First-principles data

Task: estimate the DFT (r2SCAN) result for Si substituting for Cu at the non-ground-state (metastable) Σ5 (310)[001] symmetric tilt boundary in θ-CuAl2 (A = 0.91 nm² per solute) (remark: not checked against measurements).
Answer: impurity segregation energy at the most favourable site with respect to a substitutional lattice site in bulk CuAl2 (negative = exothermic) -0.12 eV